* ZnInGaO4 (R3m), Zr on Ga's site, ordered model, charge +1, no free-carrier scattering, 1e20 defects/cm³: r2SCAN + T-matrix and Boltzmann transport (remark: this method missed its lab check on dopants that give free carriers; the defect's scattering is probably a little low; the real, disordered material conducts heat much less well) mean phonon-defect scattering rate (1.5 THz) 0.57 ns⁻¹